Simulation summary

Within r2SCAN+rVV10//rev-vdW-DF2, CH$_3$N(CH$_3$)CH$_2$CHNCH$_3$ adspecies on the Al termination of Ni$_2$Al$_3$(10$\bar{1}$1) (remark: the same calculation in rev-vdW-DF2 missed its lab check on binding energies) is found to have an adsorption Gibbs free energy ΔG$_{ads}$(T, p) at T = 200 °C and p = 10 Pa, harmonic approximation of -1.68 eV, an adsorption Gibbs free energy ΔG$_{ads}$(T, p) at T = 300 °C and p = 10 Pa, harmonic approximation of -1.36 eV and an adsorption Gibbs free energy ΔG$_{ads}$(T, p) at T = 400 °C and p = 10 Pa, harmonic approximation of -1.04 eV.